DFT results

Q: What does DFT-LDA give for monoclinic SrAlNbO5 (C2/c) (remark: doubtful: it includes the strain energy of another functional's geometry)?
A: The ΔHf is -3.35 eV per atom.

Task: estimate the DFT (PBEsol) result for tetragonal Ca4Zn2N2BiSb (I4/mmm).
Answer: ΔHf -0.76 eV per atom

Task: estimate the r²SCAN+rVV10 result for monoclinic ScNbFeSi2 (C2/m).
Answer: ΔHf -0.61 eV per atom

Task: estimate the HSE06 hybrid DFT result for δ′-SrSiO3 (P21/c).
Answer: ΔHf -3.10 eV per atom
When SrSiO3 (hexagonal) is measured, the formation enthalpy is -1646 kJ/mol.

Q: What does HSE06 hybrid DFT give for CaMgAgGa (F-43m) (remark: doubtful: it includes the strain energy of another functional's geometry)?
A: The ΔHf is -0.27 eV per atom.

Q: What does PET-MAD-S 1.6 (machine-learned potential) give for cubic Hf3ZrPd4Cu4In4 (P-43m)?
A: The ΔHf is -0.50 eV per atom.

Q: What does r²SCAN+D3(BJ)-ATM give for TlTaSe3 (Pnma)?
A: The ΔHf is -0.77 eV per atom.

Task: estimate the SevenNet-l3i5 (machine-learned potential) result for cubic NaRhF6 (Fm-3m).
Answer: ΔHf -1.82 eV per atom

Q: What does r2SCAN meta-GGA give for monoclinic LaRuSn (C2/m)?
A: The ΔHf is -0.63 eV per atom.

Q: What does r2SCAN meta-GGA give for triclinic Rb4GeO4 (P-1)?
A: The ΔHf is -1.79 eV per atom.

Task: estimate the DFT (PBEsol) result for YCo2Ga2 (I4/mmm).
Answer: ΔHf -0.45 eV per atom

Task: estimate the DFT-LDA result for an atomically thin sheet of monoclinic Ta2Te2Se (C2/m) (1 monolayer) (remark: doubtful: it includes the strain energy of another functional's geometry).
Answer: ΔHf -0.36 eV per atom

Task: estimate the DFT (PBEsol) result for tetragonal YLuCl2F4 (I4/mmm).
Answer: ΔHf -3.46 eV per atom

Q: What does r2SCAN meta-GGA give for Zn7S3Se4 (Imm2)?
A: The ΔHf is -0.90 eV per atom.

Q: What does DFT-LDA give for hexagonal TaNiCu (P-6m2) (remark: doubtful: it includes the strain energy of another functional's geometry)?
A: The ΔHf is -0.13 eV per atom.

Task: estimate the N12 result for orthorhombic CdHg3S2TeSe (Imm2).
Answer: ΔHf -0.19 eV per atom